Calculated properties

clean (100)-oriented TiN surface, reaction [C6H6N]* + TiCl4 → Cl* + [C6H6N]TiCl3 at a full inhibitor layer of aniline (bound by aniline → C6H6N* + ½ H2; 4.5 per nm²), 1.78 nm² slab cell, gas phase at 10 Pa; transition-state theory on optB88-vdW//r2SCAN+rVV10 (remark: not checked against measurements; from a constrained structure, not a true saddle; the true top may be higher; with estimated vibrations); base-10 logarithm of the reactive sticking coefficient, 250 °C -25.6
clean W(110), reaction Hf(NO3)4 → HfN4O12* (with its ring open) at a full inhibitor layer of acetylacetone (enol) (bound by Hacac → C5H7O2* + ½ H2; 2.7 per nm²), 1.48 nm² slab cell, gas phase at 10 Pa; transition-state theory on r2SCAN+rVV10 (remark: not checked against measurements; an upper limit; with estimated vibrations); base-10 logarithm of the reactive sticking coefficient, 250 °C 0.0
bare Mo(110), reaction Mo(NMe2)4 → C8H23MoN4* + H* (by C-H scission; Mo(NMe2)4 = tetrakis(dimethylamido)molybdenum) at a full inhibitor layer of acetic acid (bound by AcOH → C2H3O* + O* + ½ H2; 3.9 per nm²), 1.54 nm² cell, gas at 10 Pa; transition-state theory on optB88-vdW//r2SCAN+rVV10 (remark: not checked against measurements; an unconfirmed saddle; with estimated vibrations); base-10 logarithm of the reactive sticking coefficient, 250 °C -7.9